Computed values

| compound | space group | functional | result |
|---|---|---|---|
| monoclinic Sr2Ru2Ga3 | C2/m, #12 | DFT (r2SCAN) | unscreened plasma energy of free electrons 3.18 eV; least unscreened plasma energy over polarisations 1.89 eV; lowest plasmon 13.22 eV; plasmonic quality −ε1/ε2 at 633 nm 0.30; sunlight absorbed by an opaque piece 47 %; daylight through a 10 nm film 37 % |
| monoclinic TiTa2Te6 | C2/m, #12 | r2SCAN+rVV10 | mean Bader basin volume (Ti) 10.9 Å³; mean Bader basin volume (Ta) 15.8 Å³; mean Bader basin volume (Te) 34.6 Å³ |
| tetragonal Y2VZnN | P4/mmm, #123 | DFT (r2SCAN) | interband ε2 (3 eV) 11; interband ε2 (5 eV) 7.4 |
| Ti5TaOs4 | P4/mmm | DFT (r2SCAN) | formation energy -0.64 eV/atom |
| trigonal KTlBaF6 | P-31c, #163 | DFT (r2SCAN) | electrons per atom (filled shells, Ba 5p) 5.9; band centre from the valence band top (filled shells, Ba 5p) -8.59 eV; electrons per atom (filled shells, F 2p) 5.7; band centre from the valence band top (filled shells, F 2p) -1.01 eV |
| orthorhombic Ca4Au3Ge | Pmm2, #25 | DFT (r2SCAN) | formation energy -0.79 eV/atom |
| tetragonal Rb2K5Au3O2 | I4/mmm, #139 | DFT (r2SCAN) | mean Bader basin volume (Rb) 31.1 Å³; mean Bader basin volume (K) 21.9 Å³; mean Bader basin volume (Au) 53.1 Å³; mean Bader basin volume (O) 20.9 Å³ |
| tetragonal Pt2RhIn | P4/mmm, #123 | DFT (r2SCAN) | bulk modulus 218 GPa |